Calculated properties

According to HSE12s, Pt2Mo-type VNi<sub>2</sub> (Immm, No. 71) (-0.8% biaxial strain parallel to (010)) has a calculated band gap of 0.00 eV.